Computed values

C14 Laves phase Mg2Eu, (10-10) surface, 16.2 Å thick film by HSE06 → net magnetic moment 2.5 μB per atom
Al4 Co1 Cu7 Mn4 (#215) by r²SCAN → net magnetic moment 1.0 μB per atom
CoCu2Al (R3m), (11-20) surface, 3.9 Å film by r²SCAN → net magnetic moment 0.4 μB per atom
Cu2 Dy1 Si2 (#139) by HISS → net magnetic moment 1.0 μB per atom
Au2 Ni1 Pd3 Zn2 (#69) by WC → net magnetic moment 0.1 μB per atom
FeCo6Ni2 (Immm) by r²SCAN → net magnetic moment 1.7 μB per atom
Al2 Mo2 Ti1, film, in (100) orientation,, thickness: approx. 10 Å, indexing: ordered cell, substitution: Co for outermost Al by BEEF-vdW → net magnetic moment 0.2 μB per atom
Pt4NiCu4 (I4/mmm), (001) surface, 3.7 Å film by r²SCAN → net magnetic moment 0.3 μB per atom